{"formula": "tetragonal SrCuO2", "xc": "DFT (PBEsol)", "lowest optical phonon at the zone centre (negative if imaginary) [cm⁻¹]": 147.3}
{"formula": "HgBeC4N4S4", "sg": "I-4", "xc": "DFT (PBEsol)", "static dielectric constant": 5.1}
{"formula": "MnB2", "sg": "P63/mmc", "xc": "r²SCAN+SOC", "net magnetic moment [μB/atom]": 0.62, "experiment": "MnB2 (AlB2 type, P6/mmm): saturation moment per atom = 0.0833 μB (bulk magnetic measurements)"}
{"formula": "PbMg3Zn2Se6", "sg": "Cm", "xc": "WC", "volume [Å³/atom]": 25.1}
{"formula": "Sr2PdSe", "sg": "R-3m", "xc": "vdW-DF2", "volume [Å³/atom]": 33.1}
{"formula": "SnGeSi4", "sg": "Cm", "xc": "PET-OMat-S (machine-learned potential)", "formation energy [eV/atom]": 0.07}
{"formula": "In2AlGaSe4", "sg": "P1", "xc": "DFT (r2SCAN)", "hole mass (harmonic mean over directions) [m_e]": 0.508, "highest zone-centre vibration of the computed cell [cm⁻¹]": 376.4, "energy of mixing from InAlSe2 and InGaSe2 in the Cc structure [meV/atom]": 2.065}
{"formula": "Cr2Pt3", "sg": "I4/mmm", "xc": "PBEsol+SOC", "density of states within about 0.2 eV of the Fermi level [states/eV per atom]": 0.996, "largest spin moment on one atom [μB]": 0.344, "largest orbital moment on one atom, in size [μB]": 0.006}
{"formula": "MgMnCo2", "sg": "P4/mmm", "case": "-1.5% biaxial strain in the (001) plane", "xc": "DFT (LDA)", "net magnetic moment [μB/atom]": 0.84}
{"formula": "Li3SbSe4", "sg": "I-42m", "xc": "DFT (r2SCAN)", "density [g/cm³]": 3.756, "mean distance to the nearest neighbour [Å]": 2.522, "lattice constant a [Å]": 5.972, "lattice constant c [Å]": 11.37, "mean distance from the Se site to its 4 nearest neighbours [Å]": 2.546}
{"formula": "Cd3Hg2Se2Te3", "sg": "R3m", "xc": "PET-OMAD-S (machine-learned potential)", "lowest optical phonon at the zone centre (negative if imaginary) [cm⁻¹]": 16.29}
{"formula": "Ca2ZnNAs", "sg": "P21/m", "xc": "DFT (r2SCAN)", "density [g/cm³]": 3.981, "mean distance to the nearest neighbour [Å]": 2.203, "lattice constant a [Å]": 6.675, "lattice constant b [Å]": 3.843, "lattice constant c [Å]": 7.995, "β of the conventional cell [°]": 107.5}